Simulation summary

According to r2SCAN+rVV10, platinum substituting for cobalt (Pt$_{\mathrm{Co}}$) (next to 6 Co, 3 Cu and 5 Ti) in Ti$_{3}$Co$_{4}$Cu [R$\bar{3}$m] (1 of 16 replaced) has a DOS near E$_{F}$ (about ±0.4 eV) of 0.597 states/eV per atom, a spin polarisation of the electronic states near the Fermi level of 11.79 %, a net magnetic moment of the simulation cell (spin only) of 6.772 μ_B and a highest spin moment of any atom of 1.171 μ_B. According to WC, Rh$_{3}$Si [I4/mcm] has a DOS near E$_{F}$ (about ±0.4 eV) of 0.881 states/eV per atom. According to rev-vdW-DF2, lithium substituting for silicon (Li$_{\mathrm{Si}}$) in NbPdSi [Pnma] (Li doping level: 12.5%) has a DOS near E$_{F}$ (about ±0.4 eV) of 0.546 states/eV per atom. At the DFT-LDA level, indium substituting for vanadium (In$_{\mathrm{V}}$) in V$_{2}$PdAuS$_{4}$ [P$\bar{3}$m1] (1 of 8 replaced) shows a DOS near E$_{F}$ (about ±0.4 eV) of 0.510 states/eV per atom, a spin polarisation of the electronic states near the Fermi level of -0.07 %, a net magnetic moment of the simulation cell (spin only) of 1.881 μ_B and a highest spin moment of any atom of 0.555 μ_B. At the rev-vdW-DF2 level, ZrTiSe$_{4}$ [P2/m] shows a DOS near E$_{F}$ (about ±0.4 eV) of 0.283 states/eV per atom and a formation energy referenced to the P$\bar{3}$m1 phases of TiSe$_{2}$ and ZrSe$_{2}$ of 19.57 meV/atom. According to DFT (PBEsol), Zn substituting for Al in V6AlSn [Pm-3] (1 in 4) has a DOS near E$_{F}$ (about ±0.4 eV) of 1.395 states/eV per atom, a spin polarisation of the electronic states near the Fermi level of -6.90 %, a net magnetic moment of the simulation cell (spin only) of 5.94 μ_B and a highest spin moment of any atom of 0.206 μ_B. At the DFT (PBEsol) level, phosphorus substituting for carbon (P$_{\mathrm{C}}$) (next to 5 Al) in Al$_{4}$Zr$_{2}$C$_{5}$ [R$\bar{3}$m] (P doping level: 20%) shows a DOS near E$_{F}$ (about ±0.4 eV) of 0.141 states/eV per atom. According to hybrid DFT (HSE06), gold substituting for platinum (Au$_{\mathrm{Pt}}$) (next to 12 Pt) in Pt$_{7}$Pd [Fm$\bar{3}$m] (1 of 28 replaced) has a DOS near E$_{F}$ (about ±0.4 eV) of 1.206 states/eV per atom. At the AM05 level, sulfur substituting for arsenic (S$_{\mathrm{As}}$) in In$_{5}$N$_{2}$PAs$_{2}$ [Cm] (1 of 6 replaced) shows a DOS near E$_{F}$ (about ±0.4 eV) of 0.120 states/eV per atom. According to DFT (PBEsol), hydrogen substituting for oxygen (H$_{\mathrm{O}}$) (next to 1 Ru) in K2NiF4-type distrontium ruthenate (1 of 20 replaced) (remark: doubtful: the average over energy may be far from the value at the Fermi level itself, and can even change the other way) has a DOS near E$_{F}$ (about ±0.4 eV) of 0.461 states/eV per atom. At the optB86b-vdW level, Ba$_{2}$IrBiN [P4/mmm] shows a DOS near E$_{F}$ (about ±0.4 eV) of 0.397 states/eV per atom. According to DFT-LDA, Ru substituting for Fe (site 3 of 3) in Fe3Co3Ni4 [P3m1] (16.7% Ru) has a DOS near E$_{F}$ (about ±0.4 eV) of 1.380 states/eV per atom, a spin polarisation of the electronic states near the Fermi level of -20.15 %, a net magnetic moment of the simulation cell (spin only) of 24.55 μ_B and a highest spin moment of any atom of 2.180 μ_B. At the hybrid DFT (HSE06) level, Cd substituting for In in Au3Ag7In2 [P2/m] (1 in 4) shows a DOS near E$_{F}$ (about ±0.4 eV) of 0.275 states/eV per atom. According to HISS, La$_{3}$Pd$_{2}$Au$_{3}$ [Cmcm] has a DOS near E$_{F}$ (about ±0.4 eV) of 0.433 states/eV per atom. According to DFT (PBEsol), a neutral Sr vacancy in Sr2Ag3In6 [P31m] (33-atom cell) has a DOS near E$_{F}$ (about ±0.4 eV) of 0.430 states/eV per atom. At the DFT (r2SCAN) level, a neutral tellurium vacancy defect (v$_{\mathrm{Te}}$) (site 1 of 2) in Sc$_{6}$GeAs$_{2}$Te$_{3}$ [P$\bar{1}$] (simulation box of 36 atoms) shows a DOS near E$_{F}$ (about ±0.4 eV) of 0.434 states/eV per atom.